Q: What does B2GP-PLYP-D3(BJ)//ωB97X-D3(BJ) give for gaseous Fe(dmbd)⁻ (sextet, anion of: (2,3-dimethylbutadiene)iron) (remark: the quartet is spin-contaminated, so the true gap may differ much; a ground state's spin is unsure; the ion may have a lower form)?
A: The electronic energy difference E(quartet) − E(sextet) is 0.16 eV.